At the rev-vdW-DF2 level, the reaction dmap* → CH3N(CH2)CH2CH(CH3)O* + H* on Al/Cu-terminated θ-CuAl2(101) (dmap: 1-dimethylamino-2-propoxide) shows a d(C–H) at the transition state for the bond being cleaved of 1.64 angstrom, an imaginary frequency of the transition state (magnitude, rigid slab) of 1105 cm⁻¹, a net charge on the adsorbate at the saddle point (Bader partitioning) of -1.46 e and a ΔZPE‡ (forward) of -0.19 eV. According to PBEsol, the band of the W-O stretch of O bonded to Hf and three W (the 2nd highest in wavenumber of 3 such; one mode per cell) at the reacting site after the step HfCl4 → HfCl3* + Cl* on W(110) with O occupying threefold hollows at half-monolayer coverage, (2×1) (A_cell = 1.1 nm²) (remark: the product may have lower forms) has a mean internuclear distance r of the bonds taking part in the stretch of 2.081 angstrom. At the DD-PBE0 on HSE06 geometries level, a niobium dopant on a magnesium site (NbMg) in MgO (charge 0, spin 3/2, about Oh symmetry, nucleus: Nb with 6 O at 2.21 Å, part of the defect and with the most spin) shows an atomic spin population (Voronoi partitioning) of 2.218 electrons. At the r2SCAN level, an O atom (bonded to 2 Ga and 1 Zn; 3.11 Å from the defect) at an O vacancy (charge 0; the missing O was bonded to 2 Ga and 1 Zn; nearest metals Ga at 1.7 Å, Zn at 1.7 Å, Ga at 2.4 Å, Ga at 3.2 Å and Ga at 3.5 Å) in amorphous Ga-Zn oxide (Ga:Zn = 2:1) (remark: not checked against measurements; a learned potential made the glass; with the core hole its sign may differ) shows an initial-state O 1s core-level binding energy shift relative to the O average in the defect-free film of 0.12 eV and a change in the atom's initial-state O 1s binding energy on introducing the defect of 0.39 eV. At the PBEsol ΔSCF on r2SCAN+rVV10 geometries level, an Al atom (in C2H5Al; bonded to C, and to 3 O of the surface) of the adsorbed product of the step O-H* + O-AlEt2* → (O)2AlEt* + C2H6 (earlier: AlEt3 monomer binds at O-H and loses Et as C2H6) on amorphous InGaZnO4 with a surface OH density of 6.9 nm⁻² (adsorbed at a surface density of 0.86 × 10¹⁴ per cm²) (remark: its lab check passed, but had no case like this; one small patch, and a learned potential made the glass; the surface is metastable, as it has a lower form; its calibration, in a metal, may not carry over; the product may have lower forms) shows a BE(Al 2p3/2) relative to E_vac of the surface prior to adsorption (single-line experimental calibration) of 77.87 eV. According to a mean-field microkinetic model on r2SCAN+rVV10//rev-vdW-DF2 (worse than guessing on published processes), thermal ALD of Ir on Ir(211) from Ir(acac)3, then H2O (doses: 10 Pa for 2 s then 100 Pa for 10 s, with 5 s purges, acac: acetylacetonate) (remark: this model missed its lab check; every site acts as a step edge in the model; the model has no sink for the precursor's carbon, so any that stays limits growth; self-limited growth) has a net Ir GPC at 300 °C of 1.1 atoms/nm² and a net Ir GPC at 400 °C of 1.5 atoms/nm². According to rev-vdW-DF2, Ru(acac)2(CO)2 adsorbed on Ru(10-15) precovered with 5.9 Al per nm² (1.69 nm² cell, acac: acetylacetonate) has a minimum Ru-Ru bond length between adsorbate and surface of 2.59 angstrom, a minimum bond length from adsorbed-species oxygen to surface aluminum of 1.78 angstrom, a minimum bond length from adsorbed-species carbon to surface aluminum of 2.44 angstrom, a minimum bond length from adsorbed-species carbon to surface ruthenium of 2.06 angstrom, a max. C-C bond length (adsorbate) of 1.51 angstrom and a largest C-O bond length inside the adsorbate of 1.45 angstrom. According to RPBE//rev-vdW-DF2, the reaction Ti(N(CH3)2)3(Cp)* → Ti(N(CH3)2)3* + (Cp)* on Si-terminated C54-TiSi2(111) precovered with 8.8 Si per nm² (lateral cell area: 1.82 nm²) (remark: the search may have missed a lower arrangement of the layer) has a saddle-point energy with respect to the gaseous reactant of 1.46 eV and a ΔE_a,app (covered − clean), with gas-phase reference states of -0.34 eV. At the PBEsol on rescaled r2SCAN geometries level, a self-supporting film (orientation (100), thickness 0.98 nm) of Nb3Al (Pm-3n, No. 223) (7 atomic planes, Al/Nb termination top and bottom) (remark: functionals differ widely on its moments) shows an electronic density of states at the Fermi energy, N(E_F) of 1.42 states/(eV atom). At the PBEsol ΔSCF on r2SCAN geometries level, the hafnium-silicon pair (HfY–SiY) in cubic Y2O3 (Ia-3, No. 206) (charge 0, on the Y site with 6 O at 2.25 to 2.33 Å, atom: Si with 3 O at 1.70 to 1.71 Å and 3 Y at 2.91 to 3.02 Å, part of the defect) (remark: such values missed their lab check; the frozen core may make Si's shifts 10 to 20% too large) shows a Si 2p core-level shift with respect to Si_Y in the +1 charge state of -1.47 eV. According to r2SCAN with HSE06 band edges, a cadmium dopant on an aluminum site (CdAl) in ordered In0.25Al0.75P (P-43m, No. 215) (ordered alloy) (remark: a further charge may be stable; this method missed its lab check) has a highest stable charge state of 0.00 e and a lowest stable charge state q of -1 e. At the HSE06 level, interstitial H near the SiO2/Si0.75Ge0.25(001) interface, with the Si0.75Ge0.25 strained to Si (1.0 Å inside a-SiO2 from interface 2, coordinated by 1 O (q = +1) or 1 Si (q = -1)) (remark: one site in one model; this method missed its lab check; includes rebonding) shows a 1D configuration coordinate offset ΔQ, charge states +1/-1 of 5.6 amu^½ Å. At the r2SCAN-D4/SMD//B3LYP-D4 level, aqueous In-N scission with HCl as the etching species (In(OH)2(H2O)-NH2 cluster for InN) (3 additional explicit water molecules, 1 M preassociated etchant, incoming ligand binds to the metal first) (remark: this method missed its lab check; the change with temperature is unreliable; the metal has fewer neighbors than in many solids, so may react far more easily than its film; the metal may hold too few waters; ωB97M-V's barriers on metals are below measured ones) shows a log10 k (Eyring, per bond, k in s⁻¹, 80 °C, 1 M preassociated etchant) of 5.1. According to rev-vdW-DF2, the band of the skeletal bend at C bonded to O and Ru (mixed with the skeletal bend at Ru bonded to six C and O; the highest in wavenumber of 3 such; one mode per cell) at the reacting site after the step Ru(dmbd)(CO)3 → Ru(dmbd)(CO)2* + CO (dmbd = 2,3-dimethylbutadiene) on hydroxyl-terminated α-Al2O3(0001) (15.3 μ-OH/nm²) (A_cell = 1.4 nm²) (remark: not checked against measurements; the product may have lower forms) has a per-cell infrared absorption intensity for light polarized normal to the surface of 42 km/mol. According to r2SCAN, a silver dopant on an yttrium site (AgY) in Y3Al5O12 garnet has a d_min(Ag–O), q = +2 of 2.16 angstrom, an off-center distance of the Ag dopant, charge state +2 of 0.01 angstrom, a d_min(Ag–O), q = -1 of 2.24 angstrom and an off-center distance of the Ag dopant, charge state -1 of 0.15 angstrom. At the HSE06 ΔSCF on r2SCAN+rVV10 geometries level, a surface O atom (bonded to 2 Si, and to Sn of the adsorbate; 0.7 Å below the adsorbate-free surface's top heavy atom) beside intact adsorbed Sn(NMe2)4 on dehydrated amorphous SiO2 surface exposing strained silicon atoms and bearing 1.4 free OH groups per square nanometer (adsorbed at a surface density of 0.69 × 10¹⁴ per cm²) (remark: its lab check passed, but had no case like this; one small patch, and a learned potential made the glass; the surface is metastable, as it has a lower form) shows a BE(O 1s) relative to E_vac of the surface prior to adsorption (single-line experimental calibration) of 537.15 eV and a ΔBE(O 1s) vs. the substrate peak of -1.01 eV. At the transition-state theory on r2SCAN+rVV10 level, an adsorbed Bi monomer at a type-B step (triangular microfacet) on Au(111) (remark: this method missed its lab check on barriers; the prefactor is assumed, and may be tenfold off; only a scale, as the barrier is under 3 kT) shows a step-edge exchange rate per path for adatom descent at 400 °C of 9.7e+10 s⁻¹. According to LDA, SrZrO3 (perovskite, 8 f.u. cell, 1 Nb in place of Zr, 1 N in place of O) (most favorable arrangement found, cell and ions relaxed, space group P1, referred to pseudo-cubic axes a ≤ b ≤ c) (remark: the same calculation in PBEsol on the r2SCAN+rVV10 structure missed its lab check) has an ε_∞ along a of 4.80, an ion-clamped dielectric constant along b of 4.84 and a high-frequency relative permittivity parallel to the c axis of 5.01. At the r2SCAN ΔSCF on r2SCAN+rVV10 geometries level, a Ga atom (in C2H5Ga; bonded to C, and to 4 O of the surface) of the adsorbed product of the step O-H* + O-GaEt2* → (O)2GaEt* + C2H6 (earlier: GaEt3 binds at O-H and loses Et as C2H6) on hydroxylated β-Ga2O3(010), with 5.8 terminal OH and 5.8 bridging OH per nm² (coverage 0.73 per nm²) (remark: not checked against measurements; the product may have lower forms) shows a Ga 2p3/2 chemical shift relative to Ga bonded to 3 C in gaseous triethylgallium of -0.70 eV, an initial-state part of the Ga 2p3/2 shift (relative to Ga bonded to 3 C in gaseous GaEt3) of -0.18 eV and a final-state (screening) part of the Ga 2p3/2 shift (relative to Ga bonded to 3 C in gaseous GaEt3) of -0.52 eV. According to LAK on r2SCAN geometries, an O atom (bonded to 3 In and 1 Zn; 2.71 Å from the defect) at an O vacancy (charge +2; the missing O was bonded to 2 In and 2 Zn; nearest metals Zn at 1.8 Å, In at 2.6 Å, Zn at 2.6 Å, In at 2.7 Å and In at 3.4 Å) in amorphous oxide with a metal composition of In:Ga:Zn = 2:1:3 (remark: such values missed their lab check; a learned potential made the glass; includes a lasting rearrangement of the glass) has a ¹⁷O quadrupolar coupling constant C_Q of 1.62 MHz. At the r2SCAN level, InSb:Cd (F-43m, N_Cd = 4.5×10²⁰ cm⁻³, 3.12% of In sites) (periodic supercell, dopant charge state q = 0, undoped r2SCAN+rVV10 cell parameters, site point group -43m) (remark: not checked against measurements) shows a ⟨d_NN⟩ around Cd of 2.790 angstrom, a distance of Cd from the ideal lattice position of 0.00 angstrom and an average distance from the original host atom to its nearest neighbors before substitution of 2.824 angstrom. According to HSE06 ΔSCF on r2SCAN geometries, a Zn atom (neighbours O at 1.90, 1.95, 2.04 and 2.10 Å; nearest metal Zn at 3.03 Å) in amorphous oxide with a metal composition of In:Ga:Zn = 2:1:2 (undefected host, quenched structure no. 5) (remark: not checked against measurements; a learned potential made the glass) has a ΔBE(Zn 2p) relative to the Zn mean in the defect-free film of 0.23 eV. At the DD-PBE0 on HSE06 geometries level, a niobium dopant on a zirconium site (NbZr) in monoclinic ZrO2 (P2_1/c, No. 14) (charge -1, spin 1, about C1 symmetry, nucleus: Zr with 7 O at 2.07 to 2.26 Å, 3.43 Å from the atom with the most spin) shows an atomic spin population (Voronoi partitioning) of 0.010 electrons. At the r2SCAN on r2SCAN+rVV10 geometries level, a surface Cu atom (bonded to 8 Cu, and to F of the adsorbate; 0.1 Å above the adsorbate-free surface's top heavy atom; one of 4 alike) beside reacted F2 (split into 2 × F (on Cu)) on adsorbate-free Cu (100) facet (adsorbed at a surface density of 0.99 × 10¹⁴ per cm²) (remark: other products may be lower) shows a ground-state QTAIM charge of Cu of 0.25 e and a Bader charge on Cu in the core-hole state, including the charge of the hole of 0.73 e. According to r2SCAN, a Ga atom (neighbours O at 1.83, 1.83, 1.90 and 1.92 Å; nearest metal In at 3.22 Å; 2.23 Å from the defect) at interstitial H (charge +1; as a hydroxyl; nearest metals Ga at 2.2 Å, Ga at 2.5 Å, In at 2.7 Å, In at 2.8 Å and Ga at 2.8 Å) in amorphous indium gallium oxide with an atomic In:Ga ratio of 2:1 (remark: not checked against measurements; a learned potential made the glass; without the cell's charged background, about 0.2 eV higher per unit of positive charge; with the core hole its sign may differ) has an initial-state Ga 1s core-level binding energy shift relative to the Ga average in the defect-free film of 0.26 eV and a change in the atom's initial-state Ga 1s binding energy on introducing the defect of 0.37 eV. According to r2SCAN+rVV10, one adsorbed germanium atom on a dimerized Si(100)-(2×1) surface whose dimer atoms each carry a single hydrogen atom (remark: this method missed its lab check on barriers) has an E_a for hopping along the fast-diffusion direction of 1.155 eV and a hopping diffusion barrier along the second easiest direction of 1.299 eV. According to HSE06, the magnesium-oxygen pair (MgB–ON) in hexagonal BN (at the measured lattice, charge -1, spin 1/2, about Cs symmetry, nucleus: N with 3 B at 1.43 to 1.45 Å, 4.11 Å from the atom with the most spin, mean of 2 alike) has a smallest-magnitude principal value of the ¹⁴N hyperfine tensor of 0.52 MHz, a nitrogen-14 hyperfine interaction tensor eigenvalue with the middle absolute value of 0.52 MHz, a ¹⁴N HFC tensor principal value of greatest magnitude of 0.92 MHz and a core contribution to A_iso(¹⁴N) of -0.01 MHz. At the RPBE//rev-vdW-DF2 level, the reaction Mo(CH2CHCH2)Cp(CO)2* → MoCp(CO)2* + CH2CHCH2* on Mo(110) precovered with 9.1 NH per nm² (lateral cell area: 1.75 nm²) (remark: the layer has a lower arrangement that the search missed; the layer rearranges into a higher form than its reference, and a lower one may exist; the barrier may be far too high, as the top wasn't joined to the reactant; no saddle, as the path falls straight to the products; the reactant is unbound in this method, so this means little) shows an energy of the highest point on the proposed path relative to the adsorbed reactant of 0.41 eV. According to HSE06 on r2SCAN geometries, Mn on Ge's site at the perfect screw dislocation in Ge (Fd-3m) (Burgers vector 1/2⟨110⟩, line along ⟨110⟩, core structure: glide set, reconstructed with a double period, one defect per 16.1 Å of line) (remark: not checked against measurements; an electronic state is unsure) has a thermodynamically stable defect charge state at the core, E_F at 48% of the band gap above the VBM of -1 e, a lowest-formation-energy charge state in the bulk crystal, E_F − E_V = 48% of E_g of -2 e, a (0/-1) transition level above the bulk valence band maximum for the defect at the dislocation core of 0.23 eV, a (+1/0) transition level above the bulk valence band maximum for the defect in bulk material of 0.00 eV, a (0/-1) transition level above the bulk valence band maximum for the defect in bulk material of 0.16 eV and a (-1/-2) transition level above the bulk valence band maximum for the defect in bulk material of 0.33 eV. At the transition-state theory on r2SCAN+rVV10 with PBEsol's prefactor level, an adsorbed Ta monomer at a type-B step (triangular microfacet) on Pt(111) (remark: this method missed its lab check on barriers; the adatom is metastable, as it's lower once it enters or rearranges the surface; the slab's magnetism may be an artefact; only a scale, as the barrier is under 3 kT) shows an intralayer hop rate per path on the terrace, 400 °C of 1.7e+11 s⁻¹. According to HSE06 ΔSCF, a Si atom (bonded to 1 H at 1.42 Å and 3 O at 1.61 to 1.66 Å; bonded to the added H; 1.1 Å into the amorphous SiO2 from the interface) at an O vacancy with added 2 H (charge 0; 0.3 Å into the amorphous SiO2 from the interface) in a stack of amorphous SiO2 with an orthorhombic Hf0.5Zr0.5O2(100) overlayer (remark: atoms' shifts narrowly missed their lab check; one small model of the interface; the alloy is an ordered stand-in; atoms move off their sites; the frozen core made Si's shifts 12% too large in test molecules) has a change in the same atom's Si 2p binding energy on introducing the defect of -0.45 eV. At the PBEsol ΔSCF on r2SCAN+rVV10 geometries level, a Cl atom (bonded to Si of the surface; Cl-surface Si 2.11 Å) of reacted Cl2 (split into 2 × Cl (on Si)) on Si0.5Ge0.5(100)-(2×1), with one Cl on each dimer atom (coverage 0.82 per nm²) (remark: not checked against measurements; one random arrangement of the alloy; other products may be lower) shows a Cl 2p3/2 binding energy shift relative to Cl bonded to Cl in gas-phase Cl2 of -3.27 eV.